Computed values

formula  space group  theory  resistivity–mean free path product along the worst axis [×10⁻¹⁶ Ω m²]
Ca6In5Ga  Cmmm  DFT (r2SCAN)  15.1
Sc4As3Te  P63/mmc  DFT (r2SCAN)  450